Relaxed structures from a DFT study of Hf on Al's site next to O on N's site in AlN (P63mc)

They can include metastable forms, forms that only their symmetry keeps from distorting, and reference structures, such as a clean host or a free molecule. Many lattices were held, and may come from another functional. Learned potentials proposed many of the starting structures, and made any amorphous part.

A supercell with the defect (35 Al, 1 Hf, 35 N and 1 O atoms, charge -1, net moment 1 μB), relaxed in r2SCAN:
72
Lattice="-7.7678 -2.6908 -4.9789 7.7678 2.6908 -4.9789 4.6607 -8.0725 4.9789" pbc="T T T"
N -1.557 -1.067 -8.109
N 1.571 -0.905 -8.004
Al 0.021 -1.836 -7.458
N -1.545 -4.455 -5.562
N 1.545 -4.468 -5.571
N 4.682 -4.478 -5.639
N -3.1 -1.795 -5.55
N 0.014 -1.791 -5.565
N 4.679 0.867 -5.581
N 3.132 -1.855 -5.528
Al 1.519 -6.255 -5.03
Al 4.619 -6.308 -5.01
Al -3.115 -3.584 -4.958
Al 0.002 -3.573 -4.968
Al -1.542 -0.878 -4.991
Al 4.655 -0.914 -4.957
Al 6.239 1.752 -5.021
Al 3.144 -3.666 -4.941
Al 1.592 -0.951 -4.933
N -4.692 -6.276 -3.054
N -1.553 -6.259 -3.054
N 7.776 -6.286 -3.087
N 1.414 -6.204 -3.138
N -3.111 -3.597 -3.059
N -0.021 -3.564 -3.072
N 6.205 -3.581 -3.082
N -1.547 -0.908 -3.091
N 1.551 -0.919 -3.056
N 4.64 -0.922 -3.054
N 7.775 -0.922 -3.075
N 3.098 -3.58 -3.025
Hf 3.271 -7.086 -2.804
Al -3.114 -7.181 -2.539
Al -0.026 -7.17 -2.464
Al -1.556 -4.48 -2.465
Al 1.52 -4.453 -2.48
Al 7.757 -4.491 -2.495
Al -3.091 -1.798 -2.493
Al 0.001 -1.785 -2.481
Al 6.215 -1.787 -2.481
Al 9.319 -1.804 -2.48
Al 4.649 0.866 -2.461
Al 6.322 -7.214 -2.371
Al -4.648 -4.512 -2.44
Al 4.675 -4.378 -2.372
Al 3.085 -1.783 -2.437
O 4.958 -6.11 -2.052
N -1.528 -9.847 -0.668
N 10.78 -4.541 -0.656
N 0.003 -7.167 -0.573
N 3.109 -7.172 -0.566
N -1.55 -4.483 -0.569
N 1.55 -4.477 -0.585
N 7.732 -4.491 -0.601
N 0.026 -1.807 -0.594
N 6.353 -7.265 -0.457
N 4.641 -4.32 -0.461
N 3.074 -1.745 -0.546
Al 4.721 -6.243 -0.131
Al -0.011 -8.97 -0.017
Al -1.568 -6.292 -0.011
Al 1.571 -6.279 -0.007
Al 7.826 -6.28 0.033
Al 0.001 -3.591 0.01
Al 3.069 -3.531 0.047
Al 6.225 -3.543 0.045
Al 1.514 -0.821 0.037
N 4.662 -6.277 1.847
N 1.538 -6.277 1.894
N 7.803 -6.259 1.917
Al 3.105 -7.177 2.433
Al 6.216 -7.167 2.431

A supercell with the defect (35 Al, 1 Hf, 35 N and 1 O atoms, charge -1, net moment 1 μB), relaxed in HSE06:
72
Lattice="-7.7678 -2.6908 -4.9789 7.7678 2.6908 -4.9789 4.6607 -8.0725 4.9789" pbc="T T T"
N -1.558 -1.062 -8.108
N 1.572 -0.903 -8.004
Al 0.021 -1.834 -7.461
N -1.545 -4.454 -5.562
N 1.545 -4.468 -5.57
N 4.682 -4.478 -5.639
N 0.014 -1.791 -5.566
N 4.678 0.867 -5.581
N 3.132 -1.855 -5.528
N -3.1 -1.795 -5.55
Al 1.52 -6.256 -5.03
Al 4.619 -6.309 -5.007
Al -3.115 -3.584 -4.958
Al 0.002 -3.572 -4.968
Al -1.542 -0.879 -4.992
Al 4.655 -0.914 -4.957
Al 6.238 1.752 -5.023
Al 3.144 -3.665 -4.942
Al 1.592 -0.951 -4.934
N -4.692 -6.275 -3.054
N -1.552 -6.259 -3.054
N 7.776 -6.286 -3.086
N 1.418 -6.208 -3.136
N -3.111 -3.597 -3.059
N -0.02 -3.565 -3.072
N 6.206 -3.581 -3.082
N -1.547 -0.909 -3.092
N 1.551 -0.919 -3.056
N 4.641 -0.922 -3.054
N 7.775 -0.922 -3.075
N 3.1 -3.58 -3.025
Hf 3.272 -7.086 -2.797
Al -3.114 -7.181 -2.539
Al -0.026 -7.17 -2.464
Al -1.556 -4.48 -2.464
Al 1.521 -4.454 -2.482
Al 7.757 -4.491 -2.495
Al -3.091 -1.797 -2.493
Al 0.001 -1.785 -2.481
Al 6.215 -1.787 -2.482
Al 9.319 -1.804 -2.48
Al 4.649 0.866 -2.462
Al 6.323 -7.213 -2.37
Al -4.648 -4.511 -2.44
Al 4.677 -4.376 -2.37
Al 3.086 -1.783 -2.438
O 4.955 -6.11 -2.053
N -1.528 -9.847 -0.669
N 10.78 -4.542 -0.658
N 0.003 -7.168 -0.573
N 3.109 -7.172 -0.567
N -1.55 -4.483 -0.569
N 1.55 -4.477 -0.586
N 7.732 -4.491 -0.601
N 0.026 -1.807 -0.593
N 6.352 -7.264 -0.457
N 4.641 -4.32 -0.46
N 3.074 -1.746 -0.546
Al 4.721 -6.243 -0.128
Al -0.012 -8.971 -0.018
Al -1.569 -6.292 -0.011
Al 1.57 -6.279 -0.008
Al 7.826 -6.28 0.033
Al 0.002 -3.591 0.009
Al 3.068 -3.531 0.047
Al 6.226 -3.542 0.046
Al 1.516 -0.821 0.036
N 4.662 -6.277 1.847
N 1.537 -6.276 1.894
N 7.802 -6.259 1.917
Al 3.105 -7.177 2.432
Al 6.215 -7.167 2.431

A supercell with the defect (35 Al, 1 Hf, 35 N and 1 O atoms, charge -1, net moment 1 μB), relaxed in PBEsol:
72
Lattice="-7.7678 -2.6908 -4.9789 7.7678 2.6908 -4.9789 4.6607 -8.0725 4.9789" pbc="T T T"
N -1.557 -1.064 -8.105
N 1.572 -0.909 -8.004
Al 0.023 -1.837 -7.457
N -1.545 -4.454 -5.562
N 1.545 -4.466 -5.57
N 4.684 -4.479 -5.641
N 0.014 -1.79 -5.564
N 4.681 0.869 -5.581
N 3.133 -1.858 -5.526
N -3.099 -1.795 -5.547
Al 1.522 -6.254 -5.03
Al 4.63 -6.303 -4.996
Al -3.115 -3.585 -4.957
Al 0.002 -3.572 -4.968
Al -1.542 -0.878 -4.994
Al 4.655 -0.912 -4.956
Al 6.242 1.753 -5.02
Al 3.145 -3.668 -4.94
Al 1.593 -0.953 -4.935
N -4.692 -6.277 -3.054
N -1.55 -6.26 -3.054
N 7.775 -6.286 -3.088
N 1.42 -6.206 -3.135
N -3.111 -3.597 -3.057
N -0.022 -3.564 -3.071
N 6.205 -3.581 -3.083
N -1.547 -0.904 -3.092
N 1.55 -0.918 -3.056
N 4.64 -0.922 -3.054
N 7.774 -0.924 -3.075
N 3.095 -3.577 -3.025
Hf 3.258 -7.095 -2.795
Al -3.114 -7.182 -2.543
Al -0.026 -7.171 -2.461
Al -1.557 -4.48 -2.463
Al 1.52 -4.451 -2.479
Al 7.757 -4.491 -2.498
Al -3.092 -1.796 -2.494
Al 0 -1.784 -2.481
Al 6.214 -1.787 -2.482
Al 9.319 -1.805 -2.48
Al 4.647 0.865 -2.459
Al 6.318 -7.217 -2.379
Al -4.646 -4.514 -2.438
Al 4.671 -4.378 -2.379
Al 3.084 -1.781 -2.435
O 4.946 -6.116 -2.051
N -1.528 -9.844 -0.672
N 0.004 -7.166 -0.57
N 3.108 -7.172 -0.583
N -1.55 -4.482 -0.568
N 1.55 -4.477 -0.585
N 7.735 -4.49 -0.603
N 10.79 -4.537 -0.645
N 0.029 -1.808 -0.593
N 6.352 -7.263 -0.458
N 4.641 -4.322 -0.462
N 3.072 -1.743 -0.544
Al 4.721 -6.243 -0.127
Al -0.011 -8.97 -0.017
Al -1.568 -6.291 -0.011
Al 1.572 -6.279 -0.009
Al 7.828 -6.277 0.031
Al 0.001 -3.59 0.01
Al 3.066 -3.529 0.046
Al 6.228 -3.542 0.043
Al 1.513 -0.817 0.038
N 4.66 -6.278 1.842
N 1.541 -6.279 1.894
N 7.803 -6.257 1.917
Al 3.108 -7.176 2.44
Al 6.215 -7.166 2.425

A supercell with the defect (35 Al, 1 Hf, 35 N and 1 O atoms, charge -1, net moment 1 μB), relaxed in RPBE:
72
Lattice="-7.7678 -2.6908 -4.9789 7.7678 2.6908 -4.9789 4.6607 -8.0725 4.9789" pbc="T T T"
N -1.559 -1.072 -8.107
N 1.573 -0.909 -8.003
Al 0.023 -1.837 -7.458
N -1.546 -4.454 -5.562
N 1.544 -4.465 -5.57
N 4.685 -4.481 -5.639
N 0.014 -1.79 -5.565
N 4.68 0.867 -5.581
N 3.133 -1.861 -5.525
N -3.099 -1.795 -5.547
Al 1.52 -6.254 -5.032
Al 4.626 -6.305 -4.994
Al -3.116 -3.585 -4.957
Al 0.001 -3.572 -4.968
Al -1.541 -0.878 -4.993
Al 4.654 -0.914 -4.956
Al 6.242 1.752 -5.023
Al 3.145 -3.673 -4.939
Al 1.593 -0.955 -4.935
N -4.693 -6.278 -3.053
N -1.553 -6.259 -3.053
N 7.778 -6.286 -3.089
N 1.411 -6.203 -3.137
N -3.112 -3.598 -3.058
N -0.023 -3.563 -3.071
N 6.206 -3.579 -3.085
N -1.546 -0.906 -3.092
N 1.55 -0.917 -3.055
N 4.638 -0.923 -3.053
N 7.775 -0.924 -3.075
N 3.094 -3.577 -3.024
Hf 3.262 -7.092 -2.801
Al -3.115 -7.182 -2.542
Al -0.028 -7.171 -2.461
Al -1.557 -4.48 -2.463
Al 1.518 -4.451 -2.48
Al 7.757 -4.491 -2.498
Al -3.091 -1.797 -2.495
Al 0 -1.784 -2.481
Al 6.214 -1.786 -2.482
Al 9.318 -1.805 -2.48
Al 4.645 0.863 -2.458
Al 6.326 -7.22 -2.379
Al -4.645 -4.515 -2.437
Al 4.672 -4.372 -2.379
Al 3.083 -1.781 -2.434
O 4.961 -6.108 -2.06
N -1.528 -9.842 -0.67
N 10.785 -4.539 -0.652
N 0.005 -7.166 -0.57
N 3.111 -7.171 -0.573
N -1.55 -4.482 -0.568
N 1.55 -4.478 -0.585
N 7.732 -4.492 -0.603
N 0.03 -1.808 -0.593
N 6.353 -7.266 -0.456
N 4.639 -4.319 -0.46
N 3.07 -1.741 -0.542
Al 4.724 -6.241 -0.124
Al -0.01 -8.969 -0.018
Al -1.568 -6.291 -0.012
Al 1.573 -6.278 -0.008
Al 7.829 -6.278 0.031
Al 0.001 -3.591 0.01
Al 3.065 -3.528 0.047
Al 6.227 -3.542 0.044
Al 1.51 -0.814 0.04
N 4.661 -6.277 1.843
N 1.539 -6.278 1.895
N 7.803 -6.257 1.918
Al 3.107 -7.176 2.435
Al 6.215 -7.166 2.426
